DFT results

r²SCAN predicts that IrAu2Sn6 [Immm] has a DOS(E$_F$) of 0.44 per eV per atom.